Calculated properties

* magnesium–manganese neutral-atom pair in isolation, lowest-energy electronic solution found, vs. two non-interacting atoms: scalar-relativistic ωB97M-V (remark: not checked against measurements) potential energy of interaction with the atoms 1.6 Å apart 7.497 eV, potential energy of interaction with the atoms 1.8 Å apart 4.498 eV, potential energy of interaction with the atoms 2 Å apart 2.816 eV, potential energy of interaction with the atoms 2.2 Å apart 1.845 eV, potential energy of interaction with the atoms 2.4 Å apart 1.069 eV, potential energy of interaction with the atoms 2.6 Å apart 0.579 eV
* OH-covered m-HfO2(001) with 7.6 nm⁻² bridge-bonded OH, after one-for-one Br-for-OH exchange of 0.9 OH nm⁻², periodic surface cell, 1.05 nm² in area: r2SCAN+rVV10 (remark: from a provisional projection) Br-Hf ICOHP (avg.), added Br attached to 1 Hf -2.80 eV, mean ICOBI per Br–Hf bond, added Br with 1 Hf neighbours 0.48
* Ti(CH3)2 adsorbed on Al-terminated Al3Ti(110): rev-vdW-DF2 (remark: this method missed its lab check) formation energy (reference species: Ti(s), CH4(g), H2(g)) 0.57 eV
* Mo (Im-3m), cleavage through a sheet of interstitial H in the (100) plane, 20.14 H per nm² or 2 per primitive cell of the plane, neutral cell, cut between atomic planes 1.58 Å apart: r2SCAN+rVV10 on r2SCAN geometries (remark: not checked against measurements; may depend on the slab's thickness; r2SCAN probably overstates the clean faces' magnetism) relaxed cleavage energy (sum over both faces) 4.48 J/m2
* tetragonal Nb5Pd4P4 (No. 87), at the r2SCAN equilibrium geometry: LAK G/A (ballistic) across (001) 0.334 ×10¹⁵ S/m², G/A (ballistic) across (100) 0.315 ×10¹⁵ S/m², G/A (ballistic) across (110) 0.316 ×10¹⁵ S/m², G/A (ballistic) across (101) 0.332 ×10¹⁵ S/m², G/A (ballistic) across (111) 0.328 ×10¹⁵ S/m²
* CH3CH2OH* dissociation to CH2CH2OH* + H* at the (110) surface of tungsten: rev-vdW-DF2 dTS(C-H), breaking bond 1.47 Å, ν‡ (magnitude of the imaginary frequency, fixed slab) 1069 cm^-1, net Bader charge on the adsorbate in the activated complex -0.35 e, zero-point vibrational energy correction to the forward reaction barrier -0.15 eV
* zincite (zinc(II) oxide), nickel substituting for zinc, q = +1, S = 3/2, without phonon–carrier scattering, n_def = 1×10²⁰ cm⁻³: PBEsol (partly with r2SCAN force constants) + T-matrix and Boltzmann transport (remark: the same calculation in r2SCAN missed its lab check on dopants that give free carriers; leaves out scattering by the defect's spin or reorientation) mean phonon-defect scattering rate at 1.5 THz (mass perturbation only) 0.011 ns⁻¹, mean phonon-defect scattering rate at 2 THz (mass perturbation only) 0.040 ns⁻¹, mean phonon-defect scattering rate at 3 THz (mass perturbation only) 0.56 ns⁻¹, mean phonon-defect scattering rate at 4 THz (mass perturbation only) 0.93 ns⁻¹
* reaction AsOCl3(g) → AsOCl2(g) + Cl(g): B2GP-PLYP-D3(BJ)//ωB97X-D3(BJ) (remark: not checked against measurements) dissociation energy at 0 K 2.95 eV